Task: estimate the HSE06 result for Cd₂PbSeTe₂ in Cm, #8.
Answer: calculated band-gap energy 1.9 eV

Q: What does r²SCAN give for BeCd₂SeTe₂ in Imm2, #44?
A: The volume per atom is 28 Å³ per atom.

Q: What does r2SCAN+rVV10 give for Al₂Co₄CrFe in R-3m, #166 (remark: doubtful: it includes the strain energy of another functional's geometry)?
A: The ΔE_f is -0.3 eV/atom.

Q: What does r²SCAN give for Mn₃TiV₆Zr₂ in Immm, #71 (-1% strain applied along the [001] axis)?
A: The a is 4.301 Å, the b lattice parameter is 8.843 Å, the c is 8.917 Å, the crystal density is 6.862 g cm⁻³, the mean distance to the closest neighbouring atom is 2.517 Å and the shortest bond length from V to its first coordination sphere is 2.430 Å.